Simulation summary

Formula & Space group & Theory & Remark & net magnetization [μB/atom] \\
\hline
Y$_{2}$Te$_{3}$ (yttrium(III) telluride) & P$\bar{4}$m2, no. 115 & optB86b-vdW & - & 0.00 \\
In$_{5}$Sc$_{3}$O$_{12}$ & R$\bar{3}$, no. 148 & DFT-r2SCAN & - & 0.00 \\
HfSi$_{2}$ (hafnium disilicide) & Fddd, no. 70 & DFT-r2SCAN & - & 0.00 \\
BeMgTe$_{2}$ & I$\bar{4}$2d, no. 122 & r2SCAN+rVV10 & - & 0.00 \\
InNb$_{2}$Ta & P4$_{2}$/mmc, no. 131 & DFT-r2SCAN & - & 0.00 \\
AgO (silver(II) oxide) & P6$_{2}$22, no. 180 & DFT-r2SCAN & - & 0.00 \\
Mg2Sc3N4 & R-3m & DFT-r2SCAN & - & 0.00 \\
LaSiO & R-3m & DFT (LDA) & - & 0.00 \\
ScTeI & Pmmn, no. 59 & r2SCAN+D4 & - & 0.00 \\
CuAs$_{2}$ & Pnnm, no. 58 & DFT-r2SCAN & - & 0.00 \\
Lu$_{3}$C$_{2}$ & P$\bar{3}$m1, no. 164 & r2SCAN+D4 & the magnetic order is undecided & 0.18 \\
SnSbAs & P4/nmm, no. 129 & DFT-r2SCAN & - & 0.00 \\
InZnCsAs$_{2}$ & Pnma, no. 62 & HSE06+D3 & - & 0.00 \\
Sn$_{2}$GaNiCo$_{2}$ & Cmmm, no. 65 & DFT-r2SCAN & - & 0.00 \\
Al$_{18}$Fe$_{7}$WSi$_{4}$ & R3, no. 146 & DFT-r2SCAN & - & 0.00 \\
TaCr$_{2}$Y$_{4}$SbO$_{14}$ & C2/m, no. 12 & r2SCAN+U & the magnetic order is undecided & 0.27 \\